the reaction Rh(CH2CHCH2)(CO)2* → Rh(CH2CHCH2)(CO)* + CO* on Si-terminated MnP-type RhSi(011) (axes b < a < c) precovered with 12.6 H per nm² (1.58 nm² cell) was studied in harmonic transition-state theory on RPBE//rev-vdW-DF2 (remark: the layer rearranges into a higher form than its reference, and a lower one may exist; the surface itself rearranges; no saddle was found on the path; may be too fast, as any rise to the separated fragments isn't counted; the reactant is unbound in this method, so this means little), where its log10 of the forward rate constant in s⁻¹ at 200 °C equals 2.2, its log10 of the forward rate constant in s⁻¹ at 300 °C equals 4.2 and its log10 of the forward rate constant in s⁻¹ at 400 °C equals 5.6.

Within RPBE on rescaled rev-vdW-DF2 geometries, a single antimony solute atom on a substitutional site 0.3 Å below the (10-11) surface of ruthenium (remark: the same calculation in rev-vdW-DF2 missed its lab check on pure metals) is found to have an E_subst for Sb replacing Ru, with μ(Sb) = E(SbH3, gas) − (3/2)E(H2, gas) and μ(Ru) = E(solid Ru) per atom of -2.43 eV and a segregation energy relative to the equivalent site 4.4 Å below the surface (negative if this site is favored) of -2.32 eV.

Within r2SCAN, dissolved Au in NiSi2 [Fm-3m] (rich limits set by the pure elements or spontaneous vacancies, ignoring other compounds) (remark: this method missed its lab check) is found to have a Q (V_Si mechanism, equilibrium, Ni-rich, from the most stable site) of 1.61 eV and a Si-rich equilibrium activation enthalpy of diffusion via V_Si, with its most stable site as the zero of energy of 1.78 eV.

A H substitutional on Sb (H_{Sb}) in cubic GaSb (neutral, off-site H, vacancy–interstitial-like, defect concentration 1×10²⁰ cm⁻³) was studied in PBEsol (partly with r²SCAN force constants) + T-matrix and Boltzmann transport (remark: the same calculation in r2SCAN missed its lab check; from a small supercell, whose images affect the defect strongly; the host's gap nearly or wholly closes in this functional; rough, as an atom is too loosely held to be harmonic), where its κ_lat at 300 K with the defects modeled as pure mass disorder equals 21.8 W/m-K and its LTC at 300 K with the defect modelled solely by changes in interatomic force constants equals 6.48 W/m-K.

Within DD-r²SCAN, the complex formed by a S vacancy and a Zn vacancy (V_{S}–V_{Zn}) in zinc-blende ZnS [F-43m, No. 216] (lowest-energy configuration for each charge state) (remark: not checked against measurements) is found to have a lowest eigenvalue of the elastic dipole tensor in charge state -2, with the Fermi level at the VBM (positive for lattice expansion) of -17.2 eV, an intermediate principal component of the defect elastic dipole in charge state -2, Fermi energy at the valence-band maximum, positive for a defect that expands the host of -17.2 eV and a largest principal value of the elastic dipole tensor in charge state -2 with the Fermi level at the VBM (positive for lattice expansion) of -10.3 eV.

A surface Ga atom (bonded to 3 O, and to F of the adsorbate; 0.3 Å below the adsorbate-free surface's top heavy atom; one of 2 alike) beside reacted SiF4 (split into F3Si (on Ga and O) and F (on Ga)) on bare β-Ga2O3(010) (coverage 0.73 per nm²) was studied in r²SCAN on r²SCAN+rVV10 geometries (remark: the surface is metastable, as it has a lower form; other products may be lower), where its net Bader charge of the gallium atom in the ground state equals 1.87 e, its Bader charge of Ga with the core hole (hole charge included) equals 2.25 e and its spread of initial-state Ga 2p3/2 binding-energy shifts over like sites (maximum minus minimum) equals 0.13 eV.

diamond (Fd-3m structure) in which boron substitutes for 3.12% of the carbon atoms (5.5×10²¹ impurities per cubic centimeter) (neutral dopants in a periodic supercell, undoped r2SCAN lattice parameters, without SOC) was studied in TASK on r²SCAN geometries (remark: not checked against measurements; the Fermi level is uncertain), where its depth of the Fermi level below the VBM equals 0.849 eV and its εc − εF equals 5.016 eV.

An O atom (neighbours Ga at 1.91 Å (which has 4 O), In at 2.20 Å (5 O), In at 2.30 Å (6 O), In at 2.50 Å (6 O); 2.46 Å from the defect) at an O vacancy holding one H (charge +1; as H on metal; the missing O was bonded to 2 In and 1 Ga; nearest metals In at 2.0 Å, Ga at 2.0 Å, In at 2.1 Å, Ga at 3.2 Å and Zn at 3.6 Å) in In-Ga-Zn oxide (amorphous, 2:1:2 metal atomic ratio) was studied in r2SCAN (remark: not checked against measurements; a learned potential made the glass; includes a lasting rearrangement of the glass; without the cell's charged background, about 0.2 eV higher per unit of positive charge; with the core hole its sign may differ), where its initial-state ΔBE(O 1s) vs. the O mean in the defect-free film equals 0.17 eV and its change in the atom's initial-state O 1s binding energy on introducing the defect equals 0.49 eV.

Within LC-ωPBE-D3(BJ)/SMD//B3LYP-D4, aqueous ring-opening hydrolysis of SiF2NH(SiH2NH)2 (a cluster representing silicon nitride) via H3PO4-assisted Si–N cleavage at SiF2-NH (3 extra explicit H2O, [etchant] = 1 M, associative pathway) (remark: this method missed its lab check) is found to have a G(TS4) − G(separated reactants) at 25 °C (TS4 involving 2 H transfers) of 9.5 kJ mol⁻¹, a ΔG of adduct intermediate IM4 with respect to the separate reactants at 25 °C of -47.5 kJ mol⁻¹, a Gibbs energy of the fifth transition state relative to the separated reactants (Si-O breaks and 3 H transfers, 25 °C) of 29.5 kJ/mol, a relative Gibbs energy of intermediate 5 (adduct, 25 °C, separated reactants = 0) of 12.6 kJ mol⁻¹, a ΔG_rel(TS6) vs. separated reactants, H transfer, 25 °C of 16.4 kJ mol⁻¹ and a G(Int6, adduct) − G(separated reactants) at 25 °C of 4.8 kJ mol⁻¹.

Within ωB97M-V/C-PCM//B3LYP-D4, the aqueous cleavage of the In-Sb bond of In(OH)2(H2O)-SbH2 (a cluster model of InSb) by acid hydrolysis with H3O⁺ (3 further explicit waters, etchant at 1 mol/L, hydrolysis) (remark: this method missed its lab check; the change with temperature is unreliable; the metal has fewer neighbors than in many solids, so may react far more easily than its film; the metal may hold too few waters; ωB97M-V's barriers on metals are below measured ones) is found to have a log10 of the reaction rate per bond in 1/s from the Eyring equation at 80 °C with 1 M etchant of -10.2 and a log10 of the reaction rate per bond in 1/s from the Eyring equation at 160 °C with 1 M etchant of -6.3.

A surface O atom (bonded to 3 Zn, and to Al of the adsorbate; 1.5 Å below the adsorbate-free surface's top heavy atom) beside the adsorbed product of the step O-H* + AlCl3 → O-AlCl2* + HCl on hydroxylated wurtzite ZnO(10-10), with 3.0 terminal OH, 3.0 bridging OH and 3.0 H2O per nm² (coverage 0.75 per nm²) was studied in HSE06 ΔSCF on r²SCAN+rVV10 geometries (remark: its lab check passed, but had no case like this; the product may have lower forms), where its BE(O 1s) relative to E_vac of the surface prior to adsorption (single-line experimental calibration) equals 535.99 eV and its O 1s core-level shift with respect to the substrate line equals 1.04 eV.

Within r2SCAN, an O atom (bonded to 2 In and 1 Ga; 2.87 Å from the defect) (the lower in coupling of 2 such) at interstitial H (charge -1; as H on metal; nearest metals Ga at 1.6 Å, In at 2.1 Å, In at 2.6 Å, In at 3.2 Å and In at 3.5 Å) in amorphous indium gallium oxide with an atomic In:Ga ratio of 2:1 (remark: such values missed their lab check; a learned potential made the glass; usually not the lowest form at this charge) is found to have a C_Q (e²qQ/h) of ¹⁷O of 4.46 MHz and a ηQ of 0.62.